First-principles data

When an H atom (neighbours In at 1.79 Å (which has 5 O), Zn at 1.84 Å (3 O); nearest O at 2.46 and 2.52 Å) at an O vacancy with one H 3.0 Å away (charge -1; as H on metal; the missing O was bonded to 1 Ga and 2 Zn; the metals nearest to the vacant site are Ga at 1.6 Å, Zn at 1.7 Å, Zn at 2.0 Å, Zn at 3.0 Å and Zn at 3.2 Å) in In-Ga-Zn oxide (amorphous, 5:1:3 metal atomic ratio) is calculated with HSE06 on r2SCAN geometries (remark: such values missed their lab check, which had only other elements; a learned potential made the glass; it may ionize in a larger cell; metals trap two of the electrons, and in HSE06 such forms are almost never as stable as charge +1), the ²H quadrupolar coupling constant (C_Q) is 0.046 MHz and the electric-field-gradient (EFG) asymmetry η is 0.62.

When an H atom (of a hydroxyl; nearest O at 1.001 and 1.61 Å; its O has Zn at 1.99 Å (which has 4 O), Zn at 2.02 Å (4 O), Zn at 2.02 Å (3 O)) at interstitial H (charge -1; as a hydroxyl; nearest metals Zn at 2.1 Å, Zn at 2.3 Å, Zn at 2.4 Å, In at 2.5 Å and In at 2.7 Å) in In-Ga-Zn oxide (amorphous, 2:1:3 metal atomic ratio) is calculated with LAK on r2SCAN geometries (remark: such values missed their lab check, which had only other elements; a learned potential made the glass; the structure isn't a minimum in HSE06; metals trap two of the electrons, and in HSE06 such forms are almost never as stable as charge +1; includes a lasting rearrangement of the glass), the ²H quadrupolar coupling constant (C_Q) is 0.183 MHz and the electric-field-gradient (EFG) asymmetry η is 0.04.

We ran LAK on r2SCAN geometries on an H atom (neighbours Zn at 1.61 Å (which has 3 O), Ga at 1.75 Å (4 O); nearest O at 2.35 and 2.41 Å) at interstitial H (charge -1; as H on metal; nearest metals Zn at 1.6 Å, Ga at 1.7 Å, Ga at 3.0 Å, Ga at 3.1 Å and Ga at 3.6 Å) in a-Ga-Zn-O (cation ratio Ga:Zn = 5:1) (remark: such values missed their lab check, which had only other elements; a learned potential made the glass; usually not the lowest form at this charge) and found that its ²H quadrupolar coupling constant (C_Q) is 0.068 MHz and its electric-field-gradient (EFG) asymmetry η is 0.42.

We ran r²SCAN on an H atom (neighbours Zn at 1.62 Å (which has 3 O), Zn at 1.86 Å (4 O); nearest O at 2.32 and 2.71 Å) at an O vacancy with one H 3.6 Å away (charge -1; as H on metal; the missing O was bonded to 4 Zn; the metals nearest to the vacant site are Zn at 1.6 Å, In at 1.6 Å, Zn at 1.9 Å, Zn at 3.3 Å and Zn at 3.5 Å) in amorphous In-Ga-Zn oxide (In:Ga:Zn = 1:3:6) (remark: such values missed their lab check, which had only other elements; a learned potential made the glass; metals trap two of the electrons, and in HSE06 such forms are almost never as stable as charge +1) and found that its ²H quadrupolar coupling constant (C_Q) is 0.062 MHz and its electric-field-gradient (EFG) asymmetry η is 0.36.

We ran r²SCAN on an H atom (neighbours Zn at 1.71 Å (which has 3 O), Zn at 1.73 Å (3 O), Zn at 2.08 Å (4 O); nearest O at 2.72 and 2.88 Å) at an O vacancy holding one H (charge -1; as H on metal; the missing O was bonded to 4 Zn; nearest metals Zn at 1.8 Å, Zn at 1.9 Å, Zn at 2.1 Å, Zn at 2.1 Å and Ga at 3.5 Å) in In-Ga-Zn oxide (amorphous, 5:1:6 metal atomic ratio) (remark: such values missed their lab check, which had only other elements; a learned potential made the glass; it may ionize in a larger cell; metals trap two of the electrons, and in HSE06 such forms are almost never as stable as charge +1; the sign means little, as η is near 1) and found that its ²H quadrupolar coupling constant (C_Q) is -0.041 MHz and its electric-field-gradient (EFG) asymmetry η is 0.96.